Computed values

formula  space group  system  theory  remark  ⁶⁷Zn Fermi contact parameter a [MHz]  ⁶⁷Zn dipolar hyperfine coupling T (A∥ = a<sub>iso</sub> + 2T) [MHz]
wurtzite zinc monoxide  -  (Zn<sub>i</sub> + N<sub>O</sub>) complex, charge +2, spin 1/2, about C1 symmetry, nucleus: Zn with 3 O at 1.85 to 2.20 Å, 1 N at 1.97 Å and 2 Zn at 2.48 to 2.67 Å, 1.97 Å from the atom with the most spin  DD-PBE0 on HSE06 geometries  the isotropic part lacks core polarization  -22.0  -1.82
indium gallium zinc oxide  #10  Os<sub>Ga</sub>, Ga and Zn ordered in rows, charge +2, spin 1/2, about Cs symmetry, nucleus: Zn with 4 O at 1.92 to 2.05 Å, 3.26 Å from the atom with the most spin, mean of 2 alike  HSE06  the isotropic part lacks core polarization  6.33  0.39